First-principles data

Task: estimate the r2SCAN+rVV10 result for a free-standing (101) film of 8 cation layers cut from polar orthorhombic (Pca21) HfO2 (polar axis c, with 2 H2O taken up on each face and 1 × (H⁺ taken off on the positive face and H⁺ added on the negative face) per 36 Å² cell) (remark: not checked against measurements).
Answer: effective coordination number (ECN) in cation layer 1, counting from the positively polarised face 5.8, effective coordination number (ECN) in cation layer 2, counting from the positively polarised face 6.8, effective coordination number (ECN) in cation layer 3, counting from the positively polarised face 6.8, effective coordination number (ECN) in cation layer 4, counting from the positively polarised face 6.8, effective coordination number (ECN) in cation layer 5, counting from the positively polarised face 6.8 and effective coordination number (ECN) in cation layer 6, counting from the positively polarised face 6.8

Task: estimate the r2SCAN+rVV10 result for a free-standing (100) slab of antipolar orthorhombic (Pbca) Hf0.5Zr0.5O2 with 5 cation layers (indexed with a = 10.0 Å, b = 5.2 Å, c = 5.1 Å, alternating Hf/Zr layers, no adsorbates) (remark: not checked against measurements).
Answer: effective coordination number in cation layer 1, counted from the surface with the higher vacuum level 4.7, effective coordination number in cation layer 2, counted from the surface with the higher vacuum level 6.9, effective coordination number in cation layer 3, counted from the surface with the higher vacuum level 6.9, effective coordination number in cation layer 4, counted from the surface with the higher vacuum level 6.8 and effective coordination number in cation layer 5, counted from the surface with the higher vacuum level 5.4

Q: What does r2SCAN+rVV10 give for a free-standing (001) film of 6 cation layers cut from polar orthorhombic (Pca21) ZrO2 (polar axis c, 1×2 cell, with 1 × (O²⁻ added on the positive face and O²⁻ taken off on the negative face) per 53 Å² cell) (remark: not checked against measurements)?
A: The effective coordination number (ECN) in cation layer 1, counting from the positively polarised face is 4.8, the effective coordination number (ECN) in cation layer 2, counting from the positively polarised face is 6.6, the effective coordination number (ECN) in cation layer 3, counting from the positively polarised face is 6.8, the effective coordination number (ECN) in cation layer 4, counting from the positively polarised face is 6.7, the effective coordination number (ECN) in cation layer 5, counting from the positively polarised face is 6.4 and the effective coordination number (ECN) in cation layer 6, counting from the positively polarised face is 5.1.

Q: What does r2SCAN+rVV10 give for I41/amd TiO2 (anatase) as a freestanding (101) slab 4 cation layers thick (2 by 1 cell, each surface having taken up 1 H2O for every 39 Å²) (remark: not checked against measurements)?
A: The effective coordination number (ECN) in cation layer 1 from the surface, top and bottom averaged is 5.3 and the effective coordination number (ECN) in cation layer 2 from the surface, top and bottom averaged is 5.9.